DFT results

Calculations on Sr8B7O2N11S4 (space group C2) with r²SCAN+rVV10, with faces that a learned potential relaxed and DFT didn't yield a 5 nm particle formation energy from slabs optimized with a machine learning potential rather than DFT of -1.569 eV/atom.

Calculations on YCu2O4 (space group C2/c) with r²SCAN+U, with faces that a learned potential relaxed and DFT didn't yield a 5 nm particle formation energy from slabs optimized with a machine learning potential rather than DFT of -1.791 eV/atom.

With PBEsol, with faces that a learned potential relaxed and DFT didn't, we obtain for LiTl8YCu6F24 (space group Pm-3) a 5 nm particle formation energy from slabs optimized with a machine learning potential rather than DFT of -1.863 eV/atom.

Calculations on ordered Sr0.5Ca0.5YCoRuSi2 (space group P4mm) with r²SCAN, with faces that a learned potential relaxed and DFT didn't yield a 5 nm particle formation energy from slabs optimized with a machine learning potential rather than DFT of -0.488 eV/atom.

With PBEsol, with faces that a learned potential relaxed and DFT didn't, we obtain for orthorhombic LaScO3 (space group Pnma) a 5 nm particle formation energy from slabs optimized with a machine learning potential rather than DFT of -3.448 eV/atom.

With r²SCAN+rVV10, with faces that a learned potential relaxed and DFT didn't, we obtain for Ca3Mg2Ru2Si2 (space group I4/mmm) a 5 nm particle formation energy from slabs optimized with a machine learning potential rather than DFT of -0.270 eV/atom.

With r²SCAN+rVV10, with faces that a learned potential relaxed and DFT didn't, we obtain for NaLiSiB3 (space group R-3m) a 5 nm particle formation energy from slabs optimized with a machine learning potential rather than DFT of -0.065 eV/atom.

With r²SCAN, with faces that a learned potential relaxed and DFT didn't, we obtain for RuOF2 (space group C2/c) a 5 nm particle formation energy from slabs optimized with a machine learning potential rather than DFT of -1.543 eV/atom.

Calculations on hollandite-type KMn4O8 with PBEsol, with faces that a learned potential relaxed and DFT didn't yield a 5 nm particle formation energy from slabs optimized with a machine learning potential rather than DFT of -1.768 eV/atom.

Calculations on Fe5Sb4 (space group I4/m) with r²SCAN, with faces that a learned potential relaxed and DFT didn't yield a 5 nm particle formation energy from slabs optimized with a machine learning potential rather than DFT of 0.226 eV/atom.

Calculations on α-NaFeO2 (space group R-3m) with r²SCAN+U, with faces that a learned potential relaxed and DFT didn't yield a 5 nm particle formation energy from slabs optimized with a machine learning potential rather than DFT of -1.719 eV/atom.

Calculations on Ba2NdAg2 (space group P4/mbm) (face: (0 0 1)) with PBEsol, with faces that a learned potential relaxed and DFT didn't yield a 5 nm particle formation energy from slabs optimized with a machine learning potential rather than DFT of 0.067 eV/atom.